Computed values

At the DFT (r2SCAN) level, an O atom (bonded to 3 In and 1 Ga; 3.39 Å from the defect) at an O vacancy holding two H (charge +2; as one H on metal and a hydroxyl; the missing O was bonded to 4 In; nearest metals In at 2.1 Å, In at 2.2 Å, In at 2.5 Å, In at 2.6 Å and Ga at 3.6 Å) in amorphous In-Ga oxide (In:Ga = 2:1) (remark: such values missed their lab check; a learned potential made the glass) shows a quadrupole coupling C_Q of ¹⁷O of -2.16 MHz and a field-gradient asymmetry η of 0.50.